Computed values

- monoclinic Si4 Ti1 V1 in C2/m, (0 0 1) surface plane, 14.2 Å film: SevenNet-l3i5 (machine-learned potential) surface formation energy 1.71 J/m2